Calculated properties

Within r2SCAN+D3(BJ)-ATM, In₃Ga₉Al₁₂Ge₂As₂₂ (No. 8) (distant pair) (remark: doubtful: the reference from which the result counts may be unsound) is found to have a defect pairing energy (negative when pairing is favourable) of -0.617 eV.
rock salt CrN (No. 225) was studied in PBEsol+DMFT (remark: not the ground state), where its maximum PM-phase persistent d-shell moment equals 2.783 μ_B and its maximum equal-time d-shell moment equals 3.003 μ_B.
N substituting for O (site 7 of 8) in LaCuW2O8 (P-1) (1 in 16) was studied in DFT-PBEsol, where its total spin magnetic moment of the cell equals 1 μ_B and its largest on-site spin moment equals 0.274 μ_B.
The (100) surface of Rb2NiBr5 (I4mm) (14.9 Å film) was studied in DFT-r2SCAN, where its E_vac − E_VBM equals 6.5 eV.
BaCoSeSO8 (Cm) was studied in PBEsol+SOC, where its net magnetization equals 0.2 μ_B/atom.
Hf₆Nb₆Sn₃Si (No. 148) was studied in DFT-r2SCAN, where its calculated band-gap energy equals 0.0 eV.
FeCu₂Al₄ (No. 166) was studied in PBEsol+SOC, where its calculated band-gap energy equals 0.0 eV.
Within DFT-HSE06, the (100) surface of Hf2Zr3Rh3 (Immm) (5.1 Å film) is found to have a work function of 3.8 eV.
A (110)-oriented surface of Zr₂ZnIn (No. 123) (8.6 Å thick) was studied in MS-PBEl, where its density of electronic states g(E) within roughly 0.2 eV on either side of the Fermi level equals 0.977 states/eV per atom.
Within DFT-HSE06, LaYInGa (P4mm) is found to have a density of electronic states g(E) within roughly 0.2 eV on either side of the Fermi level of 0.460 states/eV per atom and an average electron speed at the Fermi level of 5.052 10⁵ m/s.
A neutral Au-on-Ag antisite in Au5Ag4Zn4 (P-1) (26-atom cell) was studied in DFT-HSE06 (remark: doubtful), where its density of electronic states g(E) within roughly 0.4 eV on either side of the Fermi level equals 0.270 states/eV per atom.
C replacing N (next to 6 Hf) in Hf₄ZrTiN₆ (No. 2) (1 in every 12 substituted) was studied in DFT-HSE06, where its density of electronic states g(E) within roughly 0.4 eV on either side of the Fermi level equals 0.280 states/eV per atom.
Within DFT (LDA), Ga₅AlN₅As (No. 143) is found to have a median optical transition energy of 5.920 eV.
InAl₂GaAs₂P₂ (No. 25) was studied in DFT-r2SCAN, where its mixing energy relative to InGa₃As₂P₂ and InAl₃As₂P₂ in the Pmm2 structure equals 0.088 meV/atom.
Within PET-OMat-S (machine-learned potential), a neutral vacant Hf site (next to 10 Cu, 2 Ga and 2 Hf) in Hf₂Cu₃Ga (No. 69) (36-atom simulation cell, with respect to the elemental phases) is found to have a formation enthalpy of 2.5 eV.
Cl replacing B (site 2 of 3) in YB₄ (No. 127) (1 in every 32 substituted) was studied in PET-OMAD-S (machine-learned potential), where its substitutional energy equals 4.8 eV.